Simulation summary

1. Ti(OMe)4 adsorbed on Si(100)-(2×1), with one Cl on each dimer atom, coverage 0.85 per nm², intact: r²SCAN+rVV10 (remark: at best metastable, as a reacted form is lower in r2SCAN+rVV10) d_min(Ti_ads···Cl_surf), nonbonded 3.87 Å, maximum change in Ti–O bond length upon adsorption 0.015 Å
2. otherwise hydrogen-terminated 4H-SiC(0001) surface, reaction CH3* + H* → CH2* + H2(g) (elimination from an adsorbed fragment; the group's H leaves with the other site's H, and its C atom bonds to that site) at two neighbouring top atoms (Si-CH3 and Si-H), 0.98 nm² cell: HSE06-D3(BJ)//r²SCAN+rVV10 (remark: not checked against measurements) energy of reaction including desorption of the gaseous product 2.77 eV, reaction energy (to the adsorbed products, before desorption) 2.70 eV, desorption energy of the gas-phase product 0.07 eV